* ilmenite-type magnesium metastannate (R-3), indium incorporated on the tin sublattice, on 1 of 8 sublattice sites: PW91 (remark: doubtful: it includes the strain energy of another functional's geometry) substitution energy 2.5 eV